Computed values

SnGeSi2O8 [Cmm2, no. 35], (001) biaxial strain, ε = -3%
functional: DFT-PBE
conduction-band effective mass: 0.29 m0

Al4PAs2Sb [Pmm2, no. 25], (001)-plane biaxial strain: +3%, cell clamped out of plane
functional: DFT (LDA)
remark: doubtful
direction-averaged hole mass m_h (harmonic mean): 0.384 m0